First-principles data

Q: What does PBEsol on HSE06 geometries give for a complex of gallium at the aluminum position and zirconium at the aluminum position in alpha-aluminum(III) oxide (charge 0, spin 1/2, about C1 symmetry, nucleus: Al with 6 O at 1.82 to 1.98 Å, 3.64 Å from the atom with the most spin) (remark: this charge is never the stable one)?
A: The aluminum-27 nuclear quadrupole coupling eQV_zz/h is -3.19 MHz and the local spin population from Voronoi analysis is 0.004 electrons.

Task: estimate the PBEsol on HSE06 geometries result for a complex of zirconium at the aluminum position and a vacancy on the aluminum sublattice in aluminium nitride (charge 0, spin 1, about Cs symmetry, nucleus: Al with 4 N at 1.87 to 1.89 Å, 1.89 Å from the atom with the most spin, mean of 2 alike).
Answer: aluminum-27 nuclear quadrupole coupling eQV_zz/h 3.53 MHz and local spin population from Voronoi analysis 0.004 electrons